First-principles data

monoclinic Ga2AuLa8 (C2/m, no. 12) by r2SCAN → spectral width of the indefinite-permittivity range 0.00 eV, average interband ε₂ between 800 and 2500 nm 53
hexagonal Zn3Fe2Ti3 (P-62m, no. 189) by r2SCAN → magnetization M 0.06 μ_B/atom
Rh3Bi2As (Cmc21) by r2SCAN → volume 19.1 A^3/atom
ScMn6As4 (P-6m2) by r2SCAN → site-projected magnetic moment of Sc 0.07 Bohr magnetons
rhombohedral Sc8C3OS4 (R-3m, no. 166) by r2SCAN → spectral width of the indefinite-permittivity range 0.00 eV, average interband ε₂ between 800 and 2500 nm 1.3
tetragonal NbTi2Y (P4/mmm, no. 123) by r2SCAN → EFG Vzz (Y) -8.87 ×10²¹ V/m², EFG asymmetry parameter η at the Y site 0.00, EFG Vzz (Ti) 2.79 ×10²¹ V/m², EFG asymmetry parameter η at the Ti site 0.00, magnitude of the Ti quadrupole coupling constant 16.7 MHz, highest ν_NQR(Ti) 3.57 MHz
tetragonal FeNiMg14O16 (P4/mmm, no. 123) by r²SCAN+U → heat of formation -2.83 eV per atom
tetragonal YSbO4 (I4_1/a, no. 88) by r²SCAN + SOC → spin-orbit-induced spin splitting in the valence band 0.00 meV, spin-splitting coefficient αVB 0.00 eV Å, CB spin splitting 0.00 meV, conduction-band spin-splitting coefficient α 0.00 eV Å